Calculated properties

Formula; Case; Method; Remark; Result
reaction Rh(CH2CHCHCH2)(Cp)* → Rh(CH2CHCCH2)(Cp)* + H* on Rh(211) precovered with 1.7 (Cp) per nm²; 1.78 nm² of surface per periodic cell; harmonic transition-state theory on r²SCAN+rVV10//rev-vdW-DF2; "the same calculation in rev-vdW-DF2 missed its lab check on clean surfaces' barriers; the layer rearranges into a higher form than its reference, and a lower one may exist; the search may have missed a lower arrangement of the layer; the slab's lower magnetic state isn't used; may be too fast, as any rise to the separated fragments isn't counted"; "log10(k1/s⁻¹), forward step, T = 200 °C 7.4; log10(k1/s⁻¹), forward step, T = 300 °C 8.2; log10(k1/s⁻¹), forward step, T = 400 °C 8.9; log10 of the unblocked reaction probability per gas-surface encounter at 300 °C (no blocking by the layer) 0.0"
surface reaction Rh(PF3)2* → Rh(PF3)* + PF3* on the (011) face of MnP-type RhSi (lattice axes ordered b < a < c) with Si termination and 12.6 preadsorbed Si per nm²; 1.58 nm² of surface per periodic cell; harmonic transition-state theory on optB88-vdW//rev-vdW-DF2; "the same calculation in rev-vdW-DF2 missed its lab check on clean surfaces' barriers; the barrier may be too high, as the path starts above the reactants' lowest state; the search may have missed a lower arrangement of the layer"; "log10(k1/s⁻¹), forward step, T = 200 °C 6.2; log10(k1/s⁻¹), forward step, T = 300 °C 7.4; log10(k1/s⁻¹), forward step, T = 400 °C 8.2; lg(k_rev/s⁻¹) at 300 °C, site-normalised, unit coverages 7.1"
the reaction (CH3)3CNH2* → CH3C(CH2)(CH3)NH2* + H* on Ru(0001) precovered with 1.3 dmpd per nm²; 1.59 nm² cell, dmpd: 2,4-dimethylpentadienyl; harmonic transition-state theory on RPBE//rev-vdW-DF2; may be too fast, as any rise to the separated fragments isn't counted; "log10(k1/s⁻¹), forward step, T = 200 °C 3.5; log10(k1/s⁻¹), forward step, T = 300 °C 5.0; log10(k1/s⁻¹), forward step, T = 400 °C 6.1"
elementary step Si2H6_ad → 2 SiH3_ad on Mo(321) with a Cl precoverage of 7.2 × 10¹⁴ atoms/cm²; 1.11 nm² of surface per periodic cell; harmonic transition-state theory on rev-vdW-DF2; "this method missed its lab check on clean surfaces' barriers; the layer rearranges into a higher form than its reference, and a lower one may exist; an adsorbed state may be short-lived; it may split as it lands; only an estimate, as no saddle converged"; "log10(k1/s⁻¹), forward step, T = 200 °C 9.7; log10(k1/s⁻¹), forward step, T = 300 °C 10.2; log10(k1/s⁻¹), forward step, T = 400 °C 10.6"
loss of one H atom from adsorbed H2O2 to the Pt(111) surface, leaving OOH* and H*; -; harmonic transition-state theory on rev-vdW-DF2; this method missed its lab check on barriers; "log10(k1/s⁻¹), forward step, T = 200 °C 7.6; log10(k1/s⁻¹), forward step, T = 300 °C 8.3; log10(k1/s⁻¹), forward step, T = 400 °C 8.9; lg(k_rev/s⁻¹) at 300 °C, site-normalised, unit coverages 9.5; base-10 logarithm of the reactive sticking coefficient at 300 °C -3.0"
the reaction Ir(C2H4)2(Cp)* → Ir(cyclo[CCHCHCHCH])(C2H4)2* + H* on Ir(111) precovered with 1.9 (Cp) per nm²; 1.61 nm² cell; harmonic transition-state theory on RPBE//rev-vdW-DF2; "the layer has a lower arrangement that the search missed; the barrier may be too high, as the path starts above the reactants' lowest state; may be too fast, as any rise to the separated fragments isn't counted; the reactant is unbound in this method, so this means little"; "log10(k1/s⁻¹), forward step, T = 200 °C 6.0; log10(k1/s⁻¹), forward step, T = 300 °C 7.1; log10(k1/s⁻¹), forward step, T = 400 °C 7.9"
reaction Al(CH3CH(CH2)CH3)3Br* + ZrBr3* → Al(CH3CH(CH2)CH3)2Br* + Zr(CH3CH(CH2)CH3)Br3* on Al-terminated D023-ZrAl3(110); -; harmonic transition-state theory on RPBE//rev-vdW-DF2; -; "log10 k_fwd (s⁻¹ per site, unit coverages) at 200 °C 0.0; log10 k_fwd (s⁻¹ per site, unit coverages) at 300 °C 2.1; log10 k_fwd (s⁻¹ per site, unit coverages) at 400 °C 3.6; lg(k_rev/s⁻¹) at 300 °C, site-normalised, unit coverages 0.0"
the reaction HfHCl2* → HfCl2* + H* on Hf/N-terminated HfN(100); -; harmonic transition-state theory on rev-vdW-DF2; this method missed its lab check on barriers; "log10(k1/s⁻¹), forward step, T = 200 °C 5.3; log10(k1/s⁻¹), forward step, T = 300 °C 6.7; log10(k1/s⁻¹), forward step, T = 400 °C 7.7; lg(k_rev/s⁻¹) at 300 °C, site-normalised, unit coverages 9.4"
SiH2I2* → SiH2I* + I* step on Si-terminated CoSi2(111) at a 1,4-diisopropyl-1,4-diazabutadiene (iPr-dad) precoverage of 0.7 nm⁻²; 1.49 nm² cell, iPr-dad: 1,4-diisopropyl-1,4-diazabutadiene; harmonic transition-state theory on RPBE//rev-vdW-DF2; "DFT didn't follow the whole path; the reactant is unbound in this method, so this means little"; "log10(k1/s⁻¹), forward step, T = 200 °C 4.2; log10(k1/s⁻¹), forward step, T = 300 °C 5.6; log10(k1/s⁻¹), forward step, T = 400 °C 6.6"
Cl elimination from adsorbed PtCl2(CO)2 to adsorbed PtCl(CO)2 on Si-terminated PtSi(011) (lattice axes b < a < c) carrying 5.7 I/nm²; 1.58 nm² of surface per periodic cell; harmonic transition-state theory on r²SCAN+rVV10//rev-vdW-DF2; "the same calculation in rev-vdW-DF2 missed its lab check on clean surfaces' barriers; the surface itself rearranges; it may split as it lands; the barrier may be far too high, as the top wasn't joined to the reactant; no saddle, as the path falls straight to the products; may be too fast, as any rise to the separated fragments isn't counted"; "log10(k1/s⁻¹), forward step, T = 200 °C 4.6; log10(k1/s⁻¹), forward step, T = 300 °C 5.9; log10(k1/s⁻¹), forward step, T = 400 °C 6.9"
reaction CH2CHCH2* → CH2CHCH* + H* on Ni-terminated δ-Ni2Si(100) (axes b < a < c) precovered with 5.7 SiCl per nm²; 1.05 nm² of surface per periodic cell; harmonic transition-state theory on r²SCAN+rVV10//rev-vdW-DF2; "the same calculation in rev-vdW-DF2 missed its lab check on clean surfaces' barriers; the layer rearranges into a higher form than its reference, and a lower one may exist"; "log10(k1/s⁻¹), forward step, T = 200 °C -0.2; log10(k1/s⁻¹), forward step, T = 300 °C 2.2; log10(k1/s⁻¹), forward step, T = 400 °C 3.8; lg(k_rev/s⁻¹) at 300 °C, site-normalised, unit coverages 5.4"
formation of AlI2* and I* from AlI3* on the Al/Co-terminated CoAl(110) slab with CO preadsorbed at a surface density of 6.6 nm⁻²; 0.91 nm² of surface per periodic cell; harmonic transition-state theory on optB88-vdW//rev-vdW-DF2; "the same calculation in rev-vdW-DF2 missed its lab check on clean surfaces' barriers; the saddle has no imaginary mode on a rigid slab; the layer rearranges into a higher form than its reference, and a lower one may exist; may be too fast, as any rise to the separated fragments isn't counted"; "log10(k1/s⁻¹), forward step, T = 200 °C 5.1; log10(k1/s⁻¹), forward step, T = 300 °C 6.3; log10(k1/s⁻¹), forward step, T = 400 °C 7.1; log10 of the unblocked reaction probability per gas-surface encounter at 300 °C (no blocking by the layer) 0.0"
reaction H2* + I* → HI* + H* on Al/Cu-terminated θ-CuAl2(101); -; harmonic transition-state theory on optB88-vdW//rev-vdW-DF2; the same calculation in rev-vdW-DF2 missed its lab check on barriers; "log10 k_fwd (s⁻¹ per site, unit coverages) at 200 °C -3.4; log10 k_fwd (s⁻¹ per site, unit coverages) at 300 °C -1.1; log10 k_fwd (s⁻¹ per site, unit coverages) at 400 °C 0.5; lg(k_rev/s⁻¹) at 300 °C, site-normalised, unit coverages 12.2"
AlH2F_ads → AlH2_ads + F_ads on aluminum-terminated NiAl(100); -; harmonic transition-state theory on optB88-vdW//rev-vdW-DF2; the same calculation in rev-vdW-DF2 missed its lab check on barriers; "log10(k1/s⁻¹), forward step, T = 200 °C 8.5; log10(k1/s⁻¹), forward step, T = 300 °C 9.2; log10(k1/s⁻¹), forward step, T = 400 °C 9.7; lg(k_rev/s⁻¹) at 300 °C, site-normalised, unit coverages 7.3; base-10 logarithm of the reactive sticking coefficient at 300 °C 0.0"
I* + H2O* → OH* + HI* on Al-terminated Ni2Al3(10-11); -; harmonic transition-state theory on r²SCAN+rVV10//rev-vdW-DF2; "the same calculation in rev-vdW-DF2 missed its lab check on barriers; a lower minimum lies just before the saddle"; "log10 k_fwd (s⁻¹ per site, unit coverages) at 200 °C 3.9; log10 k_fwd (s⁻¹ per site, unit coverages) at 300 °C 5.4; log10 k_fwd (s⁻¹ per site, unit coverages) at 400 °C 6.5"
adsorbed SiH3CH3 splitting into adsorbed CH3 and adsorbed SiH3 on the Si-terminated (110) facet of Mo3Si, precovered with 3.7 N(CH3)2 nm⁻²; 1.35 nm² of surface per periodic cell; harmonic transition-state theory on r²SCAN+rVV10//rev-vdW-DF2; "the same calculation in rev-vdW-DF2 missed its lab check on clean surfaces' barriers; the layer rearranges into a higher form than its reference, and a lower one may exist; the search may have missed a lower arrangement of the layer"; "log10(k1/s⁻¹), forward step, T = 200 °C 0.0; log10(k1/s⁻¹), forward step, T = 300 °C 2.2; log10(k1/s⁻¹), forward step, T = 400 °C 3.7; lg(k_rev/s⁻¹) at 300 °C, site-normalised, unit coverages 9.0; log10 of the unblocked reaction probability per gas-surface encounter at 300 °C (no blocking by the layer) -4.4"